DFT results

According to DFT-LDA, AlInSb2 (space group P3m1) (+2% strain along [11-20], no Poisson relaxation) has a computed energy gap of 0.37 eV. According to LAK, L12 Rh3Ti (using the HfRh3 cell parameters) has a computed energy gap of 0.00 eV. Measurements on unstrained Rh3Ti (Pm-3m) find a band gap of 0 eV (a metal, no gap). According to GW (G0W0@PBE), STeZn2 (space group P-4m2) has a computed energy gap of 1.57 eV. When ZnS0.5Te0.5 (alloy) is measured, the band gap is 2.36 eV. At the GGA-PBEsol level, CdO8W2Zn (space group P2) (at 10 GPa) shows a computed energy gap of 2.83 eV. According to GW (G0W0@PBE), Mg4SeTe3 (space group P3m1) has a computed energy gap of 3.15 eV. At the PBE+D3(BJ) level, GaLiSSe (space group P3m1) (ε_biax = +1% in the (0001) plane) shows a computed energy gap of 0.00 eV. At the PBEsol0 level, Ge2SSn2Te3 (space group Cm) (ε_biax = +1% in the (010) plane) shows a computed energy gap of 1.41 eV. According to HSE06@PBE, MoO12W3 (space group Pmm2) (uniaxial strain ∥ [001]: -1.5%) has a computed energy gap of 2.00 eV. At the HSE06@PBE level, AlGaN2 (space group P3m1) (P3m1 site ordering, fraction of unlike pairs = 50%) shows a computed energy gap of 4.21 eV. At the optB88-vdW level, HgS2Zn (space group P3m1) shows a computed energy gap of 0.00 eV. At the GW (G0W0@PBE) level, InN2Y (space group P3m1) shows a computed energy gap of 1.83 eV. At the GGA-PBEsol level, Sr2PbRuO6 (space group I4/m) shows a computed energy gap of 0.00 eV. At the PBE0@PBE level, CaAl2ZrO6 (space group P4/mmm) shows a computed energy gap of 4.37 eV. At the SCAN level, Al8P7Sb (space group Cm) shows a computed energy gap of 0.79 eV. At the r²SCAN level, Hf2O8TiZr (space group Cm) shows a computed energy gap of 3.35 eV. According to GW (G0W0@PBEsol), NaNbS2 (space group P6_3/mmc) (ε_biax = -3.6% in the (10-10) plane) has a computed energy gap of 1.05 eV.